Simulation summary

At the TASK level, rhombohedral SrBiFeZrO₆ (space group R3, No. 146) (remark: not the ground state) shows a magnetic moment per atom of 0.50 μB per atom.
At the HSE06 level, trigonal TiSn₃S₇Te (space group P3m1, No. 156) (+2.4% uniaxial strain along [11-20], other dimensions held) shows a theoretical bandgap of 0.00 eV.
At the r2SCAN-L level, triclinic CaAg₂PbSSe₃ (space group P1, No. 1) shows a mean density of states in a window of roughly ±0.2 eV centred on EF of 0.485 states/eV per atom.
According to r2SCAN, tetragonal Pd₈Mn (space group I4/mmm, No. 139) (spins alternating (110) planes) (remark: doubtful: it includes the strain energy of another functional's geometry) has an energy referenced to the solution from a ferromagnetic initial guess of 42.39 meV per Mn atom.
According to r2SCAN+rVV10, monoclinic SnPtS₄ (space group C2/m, No. 12) (on the lattice of SnPtSe4) has a ⟨dNN⟩ of 2.462 Å and an average distance from the S site to its 3 nearest neighbors of 2.532 Å.
At the MACE-MPA-0 (machine-learned potential) level, Ba3Sr2CaPd3Ag3 (space group C2) shows a cell volume per atom of 31.4 Å³ per atom.
At the PET-MAD-S 1.6 (machine-learned potential) level, Sc2HfZr3Al6 (space group C2) shows an energy difference ΔE with respect to the Imm2 arrangement having 33% dissimilar-atom pairs of -2.181 meV atom⁻¹.
According to PBEsol, tetragonal Ca₃In₂O₆ (space group I4/mmm, No. 139) has a harmonic mean of the directional hole effective masses of 0.921 m0.
At the MACE-MPA-0 (machine-learned potential) level, tetragonal MnCo₅Ga₄ (space group P4/mmm, No. 123) shows an E_f of -0.26 eV atom⁻¹.
According to HSE06, triclinic ordered Pt₅Se₀.₅S₃.₅ (space group P1, No. 1) (remark: doubtful: it includes the strain energy of another functional's geometry) has an E_f of -0.44 eV atom⁻¹.
According to HSE06, PdF2-type nickel fluoride (spins parallel) has a max. atomic spin moment ms of 1.805 μB. Measurements on NiF2 (rutile, P42/mnm) find an ordered moment of 2 μB (for Ni).
According to r2SCAN, monoclinic MgAl₂Nb₆C₃ (space group Cm, No. 8) (Cm order with 33% unlike pairs) has a mean density of states in a window of roughly ±0.4 eV centred on EF of 0.397 states/eV per atom and an energy difference ΔE with respect to the Cm arrangement having 67% dissimilar-atom pairs of 5.425 meV atom⁻¹.
According to HSE06, tetragonal SnO₂ (tin dioxide) (space group I4̄2d, No. 122) has a C33 of 22.11 GPa, a C44 of 7.52 GPa, a Poisson's ratio νH in the Hill approximation of 0.282, a longitudinal wave velocity of the polycrystalline aggregate of 2.755 km/s, a vt (polycrystal) of 1.518 km/s and a θD from elastic constants of 176.3 K. Experiment gives SnO2 (P42/mnm) a Poisson's ratio of 0.29 (298 K). Experiment gives SnO2 (cassiterite, P42/mnm) a longitudinal speed of sound of 6.95 km/s (mean value for mineral) and a transverse speed of sound of 3.4 km/s (mean value for mineral). Experiment gives SnO2 (rutile, P42/mnm) a Debye temperature of 563 K.
At the r2SCAN level, cubic LiZrRhSi (space group F4̄3m, No. 216) shows a harmonic mean of the directional hole effective masses of 0.920 m0, a GH of 75.00 GPa, a VRH Young's modulus of 193.5 GPa, a C11 of 218.6 GPa and a C12 of 120.8 GPa.
At the BEEF-vdW level, monoclinic Fe₂Pt₂PdNi₂ (space group C2/m, No. 12) (-0.5% uniaxial strain along [001]) shows a mean density of states in a window of roughly ±0.2 eV centred on EF of 0.848 states/eV per atom, a spin polarization around the Fermi energy of -60.46 % and a max. atomic spin moment ms of 2.878 μB.
According to AM05, K2In (space group P6/mmm) has a B0 of 11 GPa.
At the SevenNet-0 (machine-learned potential) level, monoclinic Al₅N₃As₂ (space group C2, No. 5) shows a B0 of 111 GPa.
At the optB88-vdW level, NbW3S7Se (space group P3m1) shows a theoretical bandgap of 0.00 eV.
According to r2SCAN+D3(BJ), triclinic C₁₂H₁₂N₂Te₂ (space group P1̄, No. 2) has a theoretical Eg^dir of 1.580 eV.
At the MACE-MPA-0 (machine-learned potential) level, Ca2BiI (space group Imma) shows an E_f of -1.16 eV atom⁻¹.
At the r2SCAN level, orthorhombic Ni₅Al₆ (space group Immm, No. 71) shows an a-axis length of 3.999 Å, a b of 5.760 Å, a lattice parameter c of 11.93 Å, a crystallographic density Dx of 5.505 g/cc and a ⟨dNN⟩ of 2.451 Å.
According to HSE06, trigonal V₃S₂Te₄ (space group P3m1, No. 156) (spins alternating (11-20) planes) has a max. atomic spin moment ms of 1.387 μB.
At the HSE06+BSE level, moganite (silica) (space group C2/c, No. 15) (+0.8% biaxial strain in the (010) plane) shows a ground-state direct-exciton binding energy of 1.129 eV and a n_BSE(589 nm) of 1.596. Experimentally, unstrained SiO2 (amorphous, vitreous silica) has a refractive index of 1.45. Experimentally, unstrained SiO2 (α-quartz, P3121) has an exciton binding energy of 0.6 eV (single crystal, approximate, absorption edge minus first exciton peak).
According to GFN1-xTB (tight binding), orthorhombic Si₂C₃ (space group Imma, No. 74) (+2.4% biaxial strain in the (010) plane) has a cell volume per atom of 11.6 Å³ per atom.
At the sX-LDA level, monoclinic ordered Ba₀.₅Sr₀.₅O₂ (space group C2/m, No. 12) (at 4 GPa) shows a theoretical bandgap of 4.12 eV.
According to LDA, Sn2PtS3Se3 (space group P3m1) (remark: doubtful: it includes the strain energy of another functional's geometry) has an E_f of -0.42 eV atom⁻¹.
According to PET-MAD-S 1.6 (machine-learned potential), hexagonal Ti₂SnN (space group P6₃/mmc, No. 194) (-1% biaxial strain in the (0001) plane) has a cell volume per atom of 14.3 Å³ per atom.
According to rev-vdW-DF2, cubic CH₄ (methane) (space group I4̄3m, No. 217) has a median photon energy of the optical transitions of 11.89 eV.
At the r2SCAN level, monoclinic Ca₃RhCu (space group P2₁/m, No. 11) (+1.6% biaxial strain in the (100) plane, other dimensions held) shows a ⟨dNN⟩ of 2.854 Å, a shortest center-to-vertex distance in the Cu coordination polyhedron of 2.354 Å and a longest Cu–X distance (X = first-shell neighbor) of 2.354 Å.
At the r2SCAN+rVV10 level, tetragonal AuSnBi (space group I4mm, No. 107) (remark: doubtful: the k-mesh, or the interpolation on it, may be too coarse) shows an a-axis length of 3.423 Å, a lattice parameter c of 12.69 Å and an average distance from the Au site to its 12 nearest neighbors of 3.163 Å.
According to PBEsol, tetragonal Ti₂FeIr₂CuGa₂ (space group P4̄m2, No. 115) (-1.5% biaxial strain in the (001) plane, other dimensions held) has a magnetic moment per atom of 0.05 μB per atom.
According to r2SCAN, Zr6MoWN12 (space group Cm) has an a-axis length of 10.93 Å, a b of 8.589 Å, a lattice parameter c of 5.320 Å, a crystallographic density Dx of 6.620 g/cc, a ⟨dNN⟩ of 1.984 Å and a cell angle beta (conventional cell) of 90.11 deg.